DFT results

| crystal | case | method | remark | log10 of the ratio of the uptake rate on Mo(110) to that on Si₃N₄ at 250 °C | log10 of the ratio of the uptake rate on Mo(110) to that on Si₃N₄ at 400 °C | log10 of the ratio of the uptake rate on Mo(110) to that on Si₃N₄ at 550 °C |
|---|---|---|---|---|---|---|
| uncovered Mo(110) vs. NH₂/NH-terminated amorphous Si₃N₄ (4.3 and 4.3 per nm² respectively) | initial uptake of MoCl5 after the inhibitor 1,2,4-triazole (100 Pa; a full layer wherever it stays), 10 Pa precursor partial pressure | transition-state theory on r²SCAN+rVV10 (no better than guessing on published processes) | this method missed its lab check on sticking probabilities; first steps on ideal surfaces, not a film's selectivity; one patch of a glass that a learned potential made; the slab has a lower form; this approach missed its lab check on selectivity; uptake on Mo(110) may be too high; uptake on Si3N4 may be too high | 0.0 | 0.1 | 0.5 |